With rev-vdW-DF2, we obtain for MoHOF3* → MoOF3* + H* on Mo(110) a Mo-H distance in the transition state (breaking bond) of 2.33 Å, a magnitude of the transition state's imaginary frequency (rigid slab) of 535 cm-1, a net Bader charge on the adsorbate in the transition state of -2.04 e and a zero-point correction to the forward barrier of -0.07 eV.
With rev-vdW-DF2, we obtain for the reaction MoH(Cp)* → Mo(Cp)* + H* on Si-terminated tetragonal MoSi2(112) a Mo-H distance in the transition state (breaking bond) of 2.23 Å, a magnitude of the transition state's imaginary frequency (rigid slab) of 442 cm-1, a net Bader charge on the adsorbate in the transition state of 0.04 e and a zero-point correction to the forward barrier of -0.04 eV.